Simulation summary

- orthorhombic NbCsB2O6 (Pmn2_1), interstitial H: r2SCAN with HSE06 band edges unpaired-electron count n_unp at a net charge of +1 0.00, unpaired-electron count n_unp at a net charge of 0 1, unpaired-electron count n_unp at a net charge of -1 0.00
- bulk Janus 2H-MoSeS, antisite Se on the Mo sublattice: r2SCAN+rVV10 with HSE06 band edges (remark: further charges may be stable) unpaired-electron count n_unp at a net charge of 0 0.00, unpaired-electron count n_unp at a net charge of -1 1, unpaired-electron count n_unp at a net charge of -2 0.00
- rhombohedral GaInZnO4 (R3m), substitutional Nb impurity at the Ga site: r2SCAN with HSE06 band edges (remark: further charges may be stable) unpaired-electron count n_unp at a net charge of +2 0.00, unpaired-electron count n_unp at a net charge of +1 1
- AgHg2AlS4 (I-42m), Hg vacancy: r2SCAN with HSE06 band edges (remark: further charges may be stable) unpaired-electron count n_unp at a net charge of +4 0.00, unpaired-electron count n_unp at a net charge of +2 0.00, unpaired-electron count n_unp at a net charge of 0 0.00, unpaired-electron count n_unp at a net charge of -1 1, unpaired-electron count n_unp at a net charge of -2 0.00